Simulation summary

compound & space group & functional & result \\
\hline
SrPa2N4 & Cmcm, #63 & r²SCAN & splitting of the top two valence bands 0.40 eV \\
CoPdIn2 & P4/mmm, #123 & r²SCAN & Bader volume averaged over Co sites 14.2 Å3; Bader volume averaged over Pd sites 18.4 Å3; Bader volume averaged over In sites 16.6 Å3 \\
Li6CaCl8 & Fm-3m, #225 & r²SCAN & volume 19 Å^3/atom \\
TlMnFe2Cl8 & P1, #1 & r²SCAN+U+rVV10 & ΔH_f -1.2 eV atom⁻¹ \\